Calculations on O6 Pd2 Ti1 (C2/m) with HSE06 yield a theoretical energy band gap of 1.79 eV.

Calculations on dibarium titanate (Fmm2) with PBEsol yield a theoretical energy band gap of 1.89 eV.

Calculations on Cd2 Cu1 S4 Sb2 Se2 Tl1 (I-42m) with r²SCAN yield a theoretical energy band gap of 1.26 eV.

With HSE06, we obtain for ordered Mg0.5Hg0.5S (C2/m) a theoretical energy band gap of 2.70 eV.